DFT results

DFT-HSE06 run on ZrBa4N4 (001) in P-1, #2, top layer Ba, then BaN2, from the bulk band edges (remark: The ionisation energy lies outside the usual range, so it may be wrong) finished: ionization potential = 1.29 eV
DFT-HSE06 run on Sn2Mg3O7 (110) in Cmc21, #36, top layer O, then Sn, from the bulk band edges finished: ionization potential = 8.12 eV